First-principles data

Task: estimate the hybrid DFT (HSE06) result for the (11-20) surface of NaLi2LaP2 [P-3m1] (8.6 Å film).
Answer: surface formation energy 0.88 J/m^2

Q: What does DFT (r2SCAN) give for the In3Ga2Sn2 (100) surface [C2/m] (slab thickness = 15.3 Å)?
A: The surface formation energy is 0.41 J/m^2.

Q: What does DFT (r2SCAN) give for the SrFeCoSi2 (100) surface [I-4m2] (slab thickness = 7.9 Å) (remark: doubtful)?
A: The surface formation energy is 1.35 J/m^2.

Task: estimate the DFT (r2SCAN) result for the BaAlSnH (11-20) surface [P3m1] (slab thickness = 6.9 Å).
Answer: surface formation energy 0.79 J/m^2

Task: estimate the HSE03 result for the (100) surface of Ba2IrO3 [Immm] (7.7 Å film) (remark: doubtful: it includes the strain energy of another functional's geometry).
Answer: surface formation energy 1.07 J/m^2

Task: estimate the SG4 result for the (010) surface of Zr2Ti3N5 [Immm] (6.6 Å film) (remark: doubtful: it includes the strain energy of another functional's geometry).
Answer: surface formation energy 1.52 J/m^2

Q: What does DFT (PBEsol) give for the (11-20) surface of Co2AgCu [R3m] (7.8 Å film)?
A: The surface formation energy is 1.73 J/m^2.

Task: estimate the hybrid DFT (HSE06) result for the ZrNi2Ge3 (001) surface [I4/mmm] (slab thickness = 11.9 Å) (remark: doubtful: it includes the strain energy of another functional's geometry).
Answer: surface formation energy 1.46 J/m^2

Q: What does HISS give for the (11-20) surface of SrCaAg2As2 [P-3m1] (11.1 Å film) (remark: doubtful: it includes the strain energy of another functional's geometry)?
A: The surface formation energy is 0.81 J/m^2.

Q: What does DFT (r2SCAN) give for the (100) surface of CsGaH4 [Pnma] (14.8 Å film) (remark: doubtful: the cells may differ in a second way, such as a distortion that only some of them made, so their differences needn't come from the stated change)?
A: The surface formation energy is 0.16 J/m^2.

Q: What does MACE-MPA-0 (machine-learned potential) give for the (010) surface of Si2CGe [C2/m] (5.3 Å film)?
A: The surface formation energy is 0.76 J/m^2.

Q: What does DFT (r2SCAN) give for the (110) surface of Al2GeS [I-42d] (9.9 Å film)?
A: The surface formation energy is 0.77 J/m^2.

Q: What does DFT (LDA) give for the (10-10) surface of β-SrCN2 [R-3m] (6.8 Å film) (remark: doubtful: it includes the strain energy of another functional's geometry)?
A: The surface formation energy is 0.92 J/m^2.

Q: What does DFT (r2SCAN) give for the RbKSe5 (010) surface [Cm] (slab thickness = 21.0 Å)?
A: The surface formation energy is 0.26 J/m^2.

Task: estimate the r2SCAN+SOC result for the Mg5Pt6Al (001) surface [Immm] (slab thickness = 18.7 Å) (remark: doubtful: it includes the strain energy of another functional's geometry).
Answer: surface formation energy 1.57 J/m^2

Q: What does SevenNet-l3i5 (machine-learned potential) give for the Ag4SiO4 (001) surface [P4_2/n] (slab thickness = 4.6 Å)?
A: The surface formation energy is 0.53 J/m^2.